First-principles data

gaseous Co(acac)(C4H6)⁺ (quartet, cation of: (acetylacetonato)(butadiene)cobalt) was studied in ωB97X-D3(BJ) (remark: a ground state's spin is unsure), where its Hirshfeld charge on the Co atom equals 0.46 e, its Hirshfeld charge on the acetylacetonato ligand equals 0.03 e, its Hirshfeld charge on the butadiene ligand equals 0.51 e, its Hirshfeld spin population on the Co atom equals 2.61, its Hirshfeld spin population on the acetylacetonato ligand equals 0.27 and its Hirshfeld spin population on the butadiene ligand equals 0.13.